Computed values

At the HSE06 level, SnHf2MoS8 in C2/m, #12 (remark: doubtful: a missing or small moment may come from starting with too little spin, or none) shows a N(E) within ~0.4 eV of E_F of 0.188 states/eV per atom.
According to HSE06, Rh substituting for Ru in B2 TiRu in Pm-3m (1 in 16) has a substitutional energy of 0.17 eV.